HSE06 predicts that interstitial B in monoclinic HfO2 (P21/c) (charge +2, spin 1/2, about C1 symmetry, nucleus: O with 1 B at 1.44 Å and 3 Hf at 2.20 to 2.31 Å, 1.44 Å from the atom with the most spin) (remark: this charge is never the stable one) has a ¹⁷O hyperfine coupling (Axx + Ayy + Azz)/3 of -17.8 MHz, a ¹⁷O dipolar hyperfine coupling T (A∥ = a_iso + 2T) of -6.21 MHz, a net unpaired spin inside the atomic Voronoi polyhedron of 0.040 electrons, an atomic s spin population ρs (PAW sphere) of 0.002 electrons and a net p-electron spin within the atom's projector augmented-wave sphere of 0.022 electrons.
r2SCAN on HSE06 geometries predicts that Co_Ga in ZnGaInO4 (P2/m) (Ga and Zn ordered in rows, charge 0, spin 2, about Cs symmetry, nucleus: O with 1 Co at 1.87 Å, 1 Ga at 1.89 Å and 1 Zn at 2.01 Å, 1.87 Å from the atom with the most spin, mean of 2 alike) (remark: in a test radical the isotropic part was over 25% off the all-electron value) has a ¹⁷O hyperfine coupling (Axx + Ayy + Azz)/3 of -19.6 MHz and a ¹⁷O dipolar hyperfine coupling T (A∥ = a_iso + 2T) of -3.15 MHz.
HSE06 predicts that the C_Al–O_i complex in alpha-Al2O3 (charge +2, spin 1/2, about C1 symmetry, nucleus: O with 1 O at 1.40 Å and 3 Al at 1.93 to 2.09 Å, 3.22 Å from the atom with the most spin) has a ¹⁷O hyperfine coupling (Axx + Ayy + Azz)/3 of -3.96 MHz, a ¹⁷O dipolar hyperfine coupling T (A∥ = a_iso + 2T) of -7.09 MHz, a quadrupolar coupling constant χ of oxygen-17 of -18.3 MHz, a quadrupole asymmetry parameter of 0.24, a net unpaired spin inside the atomic Voronoi polyhedron of 0.026 electrons and an atomic s spin population ρs (PAW sphere) of 0.001 electrons.
DD-PBE0 on HSE06 geometries gives Mg_Sn in rutile SnO2 (charge 0, spin 1, about C2v symmetry, nucleus: O with 2 Sn at 2.15 to 2.18 Å and 1 Mg at 2.22 Å, with the most spin, mean of 2 alike) a ¹⁷O hyperfine coupling (Axx + Ayy + Azz)/3 of -25.2 MHz, a ¹⁷O dipolar hyperfine coupling T (A∥ = a_iso + 2T) of -66.3 MHz, a quadrupolar coupling constant χ of oxygen-17 of -14.1 MHz and a net unpaired spin inside the atomic Voronoi polyhedron of 0.910 electrons.